First-principles data

Al5PtRh4 [P4/mmm] / HSE12s / DOS within ~0.4 eV of E_F 0.225 states/eV per atom
Cu2Sb-type MnAlGe [P4/nmm], Sn substituting for Ge, 12.5% Sn / r²SCAN / DOS within ~0.4 eV of E_F 0.370 states/eV per atom / spin polarization near E_F 24.72 % / net spin magnetic moment per cell 19.23 μ_B / highest spin magnetic moment among all atomic sites 2.765 μ_B
Heusler Ga2RhLi, neutral missing Li atom (V_Li), supercell of 64 atoms / HSE06 / DOS within ~0.4 eV of E_F 0.296 states/eV per atom
MgCu2-type Ni2Yb, neutral Yb antisite on the Ni site (Yb_Ni), 24-atom supercell, Yb-rich conditions / r²SCAN / formation enthalpy 1.39 eV